First-principles data

compound  space group  theory  remark  energy of mixing from LaRu2Si2N and LaRu2Ge2N in the I4/mmm structure [meV/atom]
ordered LaRu2Si1.5Ge0.5N  #38  r2SCAN meta-GGA  doubtful: the cell and its end members may not have kept one structure  1.516
LaRu2SiGeN  I4mm  BEEF-vdW  doubtful: the cell and its end members may not have kept one structure  0.198